rev-vdW-DF2 predicts that trigonal GeBi<sub>2</sub>Sb<sub>2</sub>S<sub>7</sub> (space group P3m1) has a formation energy of -0.40 eV per atom.
MACE-MPA-0 (machine-learned potential) gives triclinic Ba<sub>2</sub>OHI (space group P-1) (P-1 ordered phase, 57% dissimilar pairs) a formation energy of -1.86 eV per atom.